With r²SCAN ΔSCF on r²SCAN+rVV10 geometries, we obtain for a surface In atom (bonded to 4 O, and to O of the adsorbate; 1.2 Å below the adsorbate-free surface's top heavy atom) beside reacted hexafluoroacetylacetone (enol) (split into C5HF6O2 (on In and Zn) and H (on O)) on bare amorphous InGaZnO4 (coverage 0.86 per nm²) (remark: its lab check passed, but had no case like this; one small patch, and a learned potential made the glass; its calibration, in a metal, may not carry over; other products may be lower) an In 3d5/2 core-electron binding energy (CEBE) from the adsorbate-free substrate's vacuum level on a scale anchored to one measured line of 450.94 eV. Calculations on gaseous PEt3 (name: triethylphosphine) with ωB97X-D3(BJ) yield a zero-point vibrational energy of 5.457 eV. Calculations on the reaction SiH2Br2(g) → SiH2Br* + Br* (dissociative adsorption) at two bonded surface atoms (bare Si and bare Si) on Si(110) slab with the remaining surface sites capped by H atoms (1.25 nm² cell) with r²SCAN+rVV10 (remark: this method missed its lab check on barriers) yield an intrinsic activation energy (adsorbed state to transition state) of 0.02 eV, a transition state energy E$_{TS}$ referenced to the non-interacting reactants of -0.50 eV, a barrier ΔE‡ to the back reaction of 2.07 eV and an overall energy barrier (largest rise from any state to a subsequent one) of 0.02 eV. Calculations on OOH* → O$_2$* + H* on W(110) with harmonic transition-state theory on optB88-vdW//rev-vdW-DF2 (remark: the same calculation in rev-vdW-DF2 missed its lab check on barriers; only an estimate, as no saddle converged) yield a base-10 logarithm of the forward reaction rate constant in s⁻¹ at 200 °C of 10.8, a base-10 logarithm of the forward reaction rate constant in s⁻¹ at 300 °C of 11.2 and a base-10 logarithm of the forward reaction rate constant in s⁻¹ at 400 °C of 11.4.